Computed values

| crystal | symmetry | case | functional | mean U by linear response [eV] | mean V to the ligands by linear response [eV] | d share of the valence-band top by PBEsol+U+V [%] |
|---|---|---|---|---|---|---|
| Ni₇FeGe₈Te₈O₄₈ | P3̄, no. 147 | element: Fe | PBEsol+U+V | 7.85 | 1.08 | 2 |